First-principles data

## Hf3CoRu2B3 in Amm2
PW91 results
remark: doubtful: the average over energy may be far from the value at the Fermi level itself, and can even change the other way
density of states within about 0.4 eV of the Fermi level: 0.313 states/eV per atom